Computed values

formula	space group	system	method	EA [eV]
I2In	Pnna	(001) facet, 11.0 Å film	SG4	3.84
MgPb3S3Se	Cm	(010) surface, 4.1 Å film	DFT-LDA	3.13